Computed values

According to r²SCAN, a two-dimensional (2D) nanosheet of MoO₂Cl₂ has an IP of 8.46 eV.
According to r²SCAN+rVV10, a sheet of ZnTeMoO6 (space group P21212) (1 layer) has an IP of 8.14 eV.
At the r²SCAN level, a (112̄0)-oriented Pb₂CdSnSe₄ surface (space group R3m) (slab thickness = 8.4 Å) shows an IP of 4.81 eV.
At the HSE level, a neutral Se monovacancy (V_Se) in a sheet of CaMgP₂Se₆ (30 atoms/cell) (remark: doubtful) shows an IP of 6.84 eV.
According to HISS+SOC, a (112̄0)-oriented In₂Ga₂PSb₃ surface (space group P3m1) (slab thickness = 10.8 Å) has an IP of 5.11 eV.
According to r²SCAN, a (110)-oriented ordered Sn₀.₅Ge₀.₂₅Si₀.₂₅ surface (space group I4̄2d) (slab thickness 6.4 Å, H-passivated) has an IP of 4.79 eV.
At the r²SCAN+rVV10 level, a (101̄1)-oriented BaBi₂O₆ surface (space group P3̄1m) (slab thickness = 3.7 Å) shows an IP of 6.72 eV.
At the HSE level, the (010) surface of Sc2Te3 (space group Immm) (14.4 Å film) shows an IP of 5.31 eV.
According to r²SCAN+rVV10, a (100)-oriented Na₂CdSiSe₄ surface (space group I4̄2m) (slab thickness = 11.2 Å) has an IP of 6.15 eV.
At the r²SCAN+D4 level, a (110)-oriented Rb₂HgO₂ surface (space group I4/mmm) (slab thickness = 8.7 Å) shows an IP of 4.00 eV.
According to EV93, a two-dimensional (2D) nanosheet of HfPt₄S₄Se₆ (space group Cm) (2-layer-thick film) (remark: doubtful) has an IP of 4.99 eV.
At the HISS level, a (010)-oriented Mg₂ZnO₃ surface (space group Ama2) (slab thickness = 7.9 Å) shows an IP of 7.31 eV.